Q: What does GGA-PBEsol give for ordered Hf₀.₇₅Zr₀.₂₅O₂ (I-42m)?
A: The volume is 10.9 Å³/atom.